Simulation summary

a-InGaZnO4 cooled at a rate of 3 × 10¹² K/s, In atom (bonded to 5 O; 2.57 Å from the defect) at an O vacancy holding two H (charge +2; as one H on metal and a hydroxyl; the missing O was bonded to 3 In and 1 Zn; nearest metals In at 2.1 Å, In at 2.1 Å, In at 2.6 Å, Zn at 2.7 Å and Ga at 3.2 Å)
functional: DFT (r2SCAN)
remark: not checked against measurements; a learned potential made the glass; without the cell's charged background, about 0.2 eV higher per unit of positive charge; with the core hole its sign may differ
initial-state In 1s binding energy relative to the average for indium in the defect-free film: 0.41 eV
initial-state In 1s core-level shift (CLS) from the same atom's binding energy in the pristine structure: 0.43 eV